Simulation summary

We ran r2SCAN+rVV10 on a surface In atom (bonded to 6 O; 1.2 Å below the surface's top heavy atom; one of 10 alike) of hydroxylated bixbyite In2O3(111), with 3.4 bridging OH per nm² and found that its shortest In–O bond is 2.09 Å and its longest In-O bond distance is 2.31 Å.